{"formula": "ZrO2", "sg": "P42/nmc", "case": "+3% uniaxial strain along [001]", "xc": "rigid-ion Morse (force field)", "remark": "doubtful: this method may have relaxed the cell to another structure than the given one", "energy relative to the unstrained cell [meV/atom]": 18.92, "uniaxial stress, positive in tension [GPa]": 18.14}